Calculations on monoclinic YLuF$_2$Cl$_4$ (C2) with DFT-PBEsol yield a bulk modulus B of 65 GPa.
Calculations on cubic PtPdSi (F$\bar{4}$3m) with DFT-r2SCAN yield a bulk modulus B of 202 GPa.
With PBEsol+D3, we obtain for Cs2MgPbSe4 (I-42m) a bulk modulus B of 22 GPa.
With PET-OMat-S (machine-learned potential), we obtain for tetragonal Pt$_5$SnSb (P4/mmm) a bulk modulus B of 171 GPa.